First-principles data

bare (10-10) face of GaN, surface Ga atom (bonded to 3 N, and to O of the adsorbate; 0.1 Å below the adsorbate-free surface's top heavy atom) beside intact adsorbed hexafluoroacetylacetone (enol), surface concentration Γ = 1.01 nm⁻²; PBEsol ΔSCF on r2SCAN+rVV10 geometries (remark: its lab check passed, but had no case like this; at best metastable, as a reacted form is lower); binding energy offset of the gallium 2p3/2 photoemission peak from the substrate's own peak 0.41 eV
beta-Ga<sub>2</sub>O<sub>3</sub> (010) (clean surface), surface Ga atom (bonded to 3 O, and to S of the adsorbate; 0.1 Å below the adsorbate-free surface's top heavy atom) beside intact adsorbed EtSH, surface concentration Γ = 0.73 nm⁻²; HSE06 ΔSCF on r2SCAN+rVV10 geometries (remark: its lab check passed, but had no case like this; the surface is metastable, as it has a lower form; at best metastable, as a reacted form is lower); binding energy offset of the gallium 2p3/2 photoemission peak from the substrate's own peak -0.19 eV